HfTiN2Se (C2/m) by r2SCAN-L (remark: doubtful: it includes the strain energy of another functional's geometry) => ΔH_mix relative to Ti2N2Se (P-3m1) and Hf2N2Se (P-3m1) 17.82 meV/atom